{"formula": "diamond-cubic germanium", "sg": "Fd-3m", "case": "substitutional aluminum dopant paired with a substitutional nitrogen dopant, at the measured lattice, charge -1, spin 1/2, about Cs symmetry, nucleus: Ge with 3 Ge at 2.45 to 2.46 Å, with the most spin", "xc": "HSE06", "remark": "this charge is never the stable one; the isotropic part lacks core polarization", "⁷³Ge principal hyperfine coupling constant of smallest magnitude [MHz]": -181, "principal HFCC A(⁷³Ge), intermediate in magnitude [MHz]": -181, "germanium-73 hyperfine interaction along the principal axis of strongest coupling [MHz]": -239}